vdW-DF-cx run on Ta3Mo2Rh intermetallic (space group Cmmm, No. 65), (010) slab, film 20.1 angstroms in thickness (remark: doubtful: it includes the strain energy of another functional's geometry) finished: surface energy = 3.67 J/m2
PBEsol run on L21 MnPd2In, (110) slab, film 6.7 angstroms in thickness finished: surface energy = 1.35 J/m2
r2SCAN run on Ba2InTe4 (space group P21/m), (001) surface, 9.3 Å film finished: surface energy = 0.28 J/m2
HSE06 run on CsScMnBr6 (cesium scandium manganese bromide) (space group P312, No. 149), (11-20) slab, film 13.6 angstroms in thickness finished: surface energy = 0.12 J/m2
HSE06 run on RuAgCu2 intermetallic (space group P3m1, No. 156), (11-20) slab, film 5.3 angstroms in thickness (remark: doubtful: it includes the strain energy of another functional's geometry) finished: surface energy = 1.53 J/m2
HSE06 run on CaLa4Ag5 intermetallic (space group P4/mmm, No. 123), (110) slab, film 5.2 angstroms in thickness (remark: doubtful: it includes the strain energy of another functional's geometry) finished: surface energy = 0.75 J/m2
HISS+SOC run on AuCuGa2O4 (gold copper gallium oxide) (space group P-6m2, No. 187), (11-20) slab, film 7.5 angstroms in thickness (remark: doubtful: it includes the strain energy of another functional's geometry) finished: surface energy = 1.06 J/m2
r2SCAN run on Ca2AuN (space group Cmcm), (110) surface, 6.8 Å film finished: surface energy = 1.11 J/m2